At the G₀W₀@r²SCAN level, Be4Te3Se (space group I-42m) (start: r²SCAN) shows a least direct gap by G0W0 from r2SCAN of 3.37 eV and an excess of the least direct gap over the band gap by G0W0 from r2SCAN of 0.00 eV.

According to r²SCAN, the (0001) surface of FeCoPt7 (space group P312) has a surface energy of 1.23 J/m2.